- trigonal YInAl2O6 (No. 164), on the lattice of ScInAl2O6: GW (G0W0@PBE) calculated direct band gap 5.355 eV